DFT results

crystal & symmetry & system & method & closest beryllium–selenium distance, charge state 0 [angstrom] & Be dopant offset from the lattice site at q = 0 [angstrom] \\
\hline
ordered Mg0.125Zn0.875Se & F-43m & Be_Mg, an ordered alloy & DD-RSH-CAM & 2.26 & 0.01 \\
orthorhombic germanium(II) selenide & - & Be_Ge & HSE06 & 2.12 & 1.00 \\